Simulation summary

According to r²SCAN+rVV10, the reaction [C3H2N2]H* + MoCl5 → [C3H2N2]MoCl4* + HCl at a full inhibitor layer of imidazole (bound by imidazole → C3H3N2* + ½ H2; 6.1 per nm²) on bare W(110) (1.48 nm² cell) (remark: not checked against measurements; from a constrained structure, not a true saddle; the adsorbed precursor is ionized, so this holds only at about one per cell) has an activation barrier from the adsorbed state of 1.95 eV.

At the transition-state theory on r²SCAN+rVV10 level, the reaction [C4H9S]* + ZnEt2 → Et* + [C4H9S]ZnEt (ZnEt2 = diethylzinc) at a full inhibitor layer of butanethiol (bound by BuSH → C4H9S* + ½ H2; 5.6 per nm²), less one molecule per cell, on TiN(100) (clean surface) (1.78 nm² cell, gas at 10 Pa) (remark: not checked against measurements; the reference layer relaxed to a lower form; with estimated vibrations) shows a log10 of the net rate per site in s⁻¹ at 150 °C, ignoring competing reactions of -7.3, a log10 of the net rate per site in s⁻¹ at 250 °C, ignoring competing reactions of -5.0 and a log10 of the net rate per site in s⁻¹ at 350 °C, ignoring competing reactions of -3.5.

At the transition-state theory on optB88-vdW//r²SCAN+rVV10 level, bis(N,N'-diisopropylacetamidinato)manganese adsorbed on a full inhibitor layer of (dimethylamino)trimethylsilane (bound by SiMe3(NMe2) + H* → SiC3H9* + C2H7N; 0.7 per nm²) on methylated a-SiO2 representing SiOCH, with surface densities of 2.8 nm⁻² for Si-CH3 and 1.4 nm⁻² for OH (1.45 nm² cell) (remark: not checked against measurements; one patch of a glass that a learned potential made; the slab may have a lower form; with estimated vibrations) shows an Arrhenius Ea for molecular desorption at 250 °C of 1.30 eV, a log10 of the molecular desorption rate constant in s⁻¹ at 150 °C of 4.4, a log10 of the molecular desorption rate constant in s⁻¹ at 250 °C of 7.4 and a log10 of the molecular desorption rate constant in s⁻¹ at 350 °C of 9.4.

According to r²SCAN+rVV10, the reaction Hf(NMe2)4 → Hf(NMe2)3* + NMe2* (Hf(NMe2)4 = tetrakis(dimethylamido)hafnium) at a full inhibitor layer of butanoic acid (bound by nPrCOOH → C4H7O2* + ½ H2; 6.1 per nm²), less one molecule per cell, on bare Cu(111) (1.48 nm² cell) (remark: not checked against measurements; a higher saddle may lie on the way; a surface atom is drawn up, over an unknown barrier; an unconfirmed saddle; the inhibitors move aside, over an unknown barrier) has a transition-state energy referenced to the reactants at infinite separation of 2.54 eV and an activation barrier from the adsorbed state of 3.16 eV.

At the ωB97M-V//r²SCAN+rVV10 level, the reaction O-H* + Hf(NMe2)4 → O-Hf(NMe2)3* + HNMe2 (Hf(NMe2)4 = tetrakis(dimethylamido)hafnium) at a full inhibitor layer of phenylphosphonic acid (bound by PhPO3H2 + OH* → PC6H5O3* + H* + H2O; 3.3 per nm²) on OH-terminated amorphous HfO2 (6.7 OH nm⁻²) (1.19 nm² cell) (remark: not checked against measurements; a lower path may exist; one patch of a glass that a learned potential made) shows a transition-state energy referenced to the reactants at infinite separation of 1.44 eV, an activation barrier from the adsorbed state of 2.62 eV and an ETS(inhibited) − ETS(uninhibited), each at its best site of 3.57 eV.

At the transition-state theory on r²SCAN+rVV10 level, the reaction Ru(EtCp)2 → C14H17Ru* + H* (by C-H scission; Ru(EtCp)2 = bis(ethylcyclopentadienyl)ruthenium) at a full inhibitor layer of (dimethylamino)dimethyl(3,3,3-trifluoropropyl)silane (bound by SiMe2(C2H4CF3)(NMe2) → SiC7H15NF3* + ½ H2; 1.9 per nm²), less one molecule per cell, on bare Ru(0001) (1.57 nm² cell, gas at 10 Pa) (remark: not checked against measurements; an unconfirmed saddle; with estimated vibrations) shows an Ea(from adsorbed state, 250 °C) in the Arrhenius rate law of 0.62 eV, a log10 of the pre-exponential factor for the reaction from the adsorbed state in s⁻¹ at 250 °C of 13.1, a lg(k/s⁻¹) for the reaction starting from the adsorbed state, 250 °C of 7.2, a log10 of the reverse rate constant in s⁻¹ at 250 °C of 8.9 and a decadic logarithm of the reaction probability per incident molecule at 250 °C of 0.0.

According to transition-state theory on rev-vdW-DF2//r²SCAN+rVV10, the reaction [C6H5N]H* + InCp → [C6H5N]In* + CpH (InCp = (cyclopentadienyl)indium) at a full inhibitor layer of aniline (bound by aniline → C6H6N* + ½ H2; 2.6 per nm²) on bare molybdenum(110) (1.54 nm² cell, gas at 10 Pa) (remark: not checked against measurements; with estimated vibrations) has an Arrhenius activation energy for desorption of the gaseous product at 250 °C of 0.54 eV and a log10 k_des (k_des in s⁻¹) for the gaseous product at 250 °C of 11.9.